Simulation summary

Within GGA-PBEsol, Cu12 Mo1 (Im-3, no. 204) is found to have a heat of formation of 0.27 eV per atom.
Within HSE06 hybrid DFT, AuSnSb (P4/nmm) (remark: doubtful) is found to have an electronic DOS in a window of about ±0.4 eV centered on the Fermi energy of 0.381 states/eV per atom.